DFT results

triclinic ordered Ba₁.₅Ca₂.₅Cd [P1, no. 1] by PBEsol -> DOS within ~0.4 eV of E_F 1.169 states/eV per atom, Hill-averaged shear modulus G_H 9.51 GPa, Young's modulus (Voigt–Reuss–Hill average) 23.90 GPa, ω_max(Γ) of the simulation cell 146.1 cm-1, mixing enthalpy with respect to I4/m Ca₄Cd and I4/m Ba₄Cd 25.14 meV/atom, ν_VRH 0.256
trigonal RbGeO₆I [P312, no. 149] by PBEsol+D3(BJ) -> enthalpy of formation -1.27 eV per atom
cubic SrCaRuH₆ [F4̄3m, no. 216] by LDA (remark: doubtful) -> direction-averaged hole mass m_h (harmonic mean) 9.177 m_0
rock-salt AlN, +1.6% uniaxial strain along [111], other dimensions held by WC -> calculated band gap 4.38 eV [experiment: unstrained AlN (2H, P63mc): band gap = 6.2 eV (300 K)]
trigonal Sr₂CoZnO₂Se₂ [P3m1, no. 156] by optB88-vdW+U (remark: not the ground state) -> largest single-site spin moment (m_max) 2.540 μ_B
tetragonal Ag₄SnSb [P4/mmm, no. 123], +1% biaxial strain in the (110) plane by r²SCAN -> cell parameter a 3.775 Å, cell length c 8.630 Å, calculated density 9.075 g/cc, mean NN distance 2.865 Å, shortest bond length from Sn to its first coordination sphere 2.855 Å, distance from tin to the furthest atom in its first coordination sphere 3.060 Å
orthorhombic Cu₂NiSiSe₄ [Fmm2, no. 42] by LDA (remark: doubtful: it includes the strain energy of another functional's geometry) -> enthalpy of formation -0.24 eV per atom
SiSn [R-3m] by PET-OMat-S (machine-learned potential) -> lowest zone-centre optic mode frequency (negative when imaginary) 44.18 cm-1